Simulation summary

We ran r²SCAN+U+rVV10 on Mn(SO4)2·2H2O [P-1, triclinic] and found that its site moments (Mn) is 2.61 μB.